First-principles data

TaRuCo2 in P4/mmm was studied in DFT-PBEsol, where its elastic stiffness constant C13 equals 204.5 GPa, its elastic stiffness constant C33 equals 412.1 GPa, its elastic stiffness constant C44 equals 190.5 GPa, its directionally averaged bare plasma frequency equals 5.270 eV, its Drude ħω_p (ab-plane component) equals 5.038 eV and its ωp ∥ c equals 5.705 eV. Within DFT (LDA), ordered Ta0.5Nb0.5C in P-3m1 is found to have an elastic stiffness constant C13 of 210.4 GPa, an elastic stiffness constant C33 of 660.9 GPa, an elastic stiffness constant C44 of 147.8 GPa, a Poisson's ratio νH in the Hill approximation of 0.268, a polycrystalline longitudinal sound velocity of 7.071 km s⁻¹ and a shear sound speed (polycrystalline) of 3.981 km s⁻¹. HfZrCAs in P4/mmm was studied in DFT-PBEsol, where its elastic stiffness constant C13 equals 50.34 GPa, its elastic stiffness constant C33 equals 413.5 GPa, its elastic stiffness constant C44 equals 73.53 GPa, its directionally averaged bare plasma frequency equals 5.537 eV, its Drude ħω_p (ab-plane component) equals 5.503 eV and its ωp ∥ c equals 5.604 eV. Within vdW-DF-C09, PbAg2S2 in P-3m1 is found to have an elastic stiffness constant C13 of 58.34 GPa, an elastic stiffness constant C33 of 93.61 GPa, an elastic stiffness constant C44 of 32.55 GPa, a Poisson's ratio νH in the Hill approximation of 0.370, a polycrystalline longitudinal sound velocity of 3.650 km s⁻¹ and a shear sound speed (polycrystalline) of 1.658 km s⁻¹. Within DFT-PBEsol, GeSi3 in R3m is found to have an elastic stiffness constant C13 of 39.33 GPa, an elastic stiffness constant C33 of 183.2 GPa, an elastic stiffness constant C44 of 53.85 GPa, a Poisson's ratio νH in the Hill approximation of 0.222, a Vickers hardness HV from an empirical formula of 9.016 GPa and a polycrystalline longitudinal sound velocity of 7.279 km s⁻¹. SrMgGe in P-6m2 was studied in DFT-PBEsol, where its elastic stiffness constant C13 equals 20.39 GPa, its elastic stiffness constant C33 equals 40.02 GPa, its elastic stiffness constant C44 equals 20.13 GPa, its directionally averaged bare plasma frequency equals 1.984 eV, its Drude ħω_p (ab-plane component) equals 1.843 eV and its ωp ∥ c equals 2.239 eV. Within DFT-PBEsol, In2AlP2As in I-4m2 is found to have an elastic stiffness constant C13 of 54.04 GPa, an elastic stiffness constant C33 of 95.25 GPa, an elastic stiffness constant C44 of 43.39 GPa, a Poisson's ratio νH in the Hill approximation of 0.291, a Vickers hardness HV from an empirical formula of 5.044 GPa and a polycrystalline longitudinal sound velocity of 5.047 km s⁻¹. Within DFT-PBEsol, HfWC in P3m1 is found to have an elastic stiffness constant C13 of 141.0 GPa, an elastic stiffness constant C33 of 470.5 GPa, an elastic stiffness constant C44 of 103.7 GPa, a directionally averaged bare plasma frequency of 1.614 eV, a Drude ħω_p (ab-plane component) of 1.577 eV and an ωp ∥ c of 1.685 eV. Within DFT-r2SCAN, NiAs-type ScTe is found to have an elastic stiffness constant C13 of 60.08 GPa, an elastic stiffness constant C33 of 112.5 GPa, an elastic stiffness constant C44 of 63.07 GPa, a directionally averaged bare plasma frequency of 3.131 eV, a Drude ħω_p (ab-plane component) of 2.669 eV and an ωp ∥ c of 3.894 eV. ZnSiO3 in R-3c was studied in DFT-PBEsol, where its elastic stiffness constant C13 equals 71.76 GPa, its elastic stiffness constant C33 equals 146.6 GPa, its elastic stiffness constant C44 equals 28.20 GPa, its Poisson's ratio νH in the Hill approximation equals 0.351, its polycrystalline longitudinal sound velocity equals 6.393 km s⁻¹ and its shear sound speed (polycrystalline) equals 3.061 km s⁻¹. HfWSi in P3m1 was studied in DFT-PBEsol, where its elastic stiffness constant C13 equals 147.6 GPa, its elastic stiffness constant C33 equals 257.6 GPa, its elastic stiffness constant C44 equals 87.89 GPa, its directionally averaged bare plasma frequency equals 3.524 eV, its Drude ħω_p (ab-plane component) equals 3.780 eV and its ωp ∥ c equals 2.947 eV. AlB2N2P in I-4m2 (+2.4% biaxial strain in the (001) plane) was studied in DFT-PBEsol, where its elastic stiffness constant C13 equals 123.5 GPa, its elastic stiffness constant C33 equals 347.4 GPa, its elastic stiffness constant C44 equals 180.1 GPa, its energy relative to the unstrained structure equals 12.96 meV/atom, its direction-averaged in-plane stress σip (positive for tension) equals 9.069 GPa and its Poisson's ratio νH in the Hill approximation equals 0.182.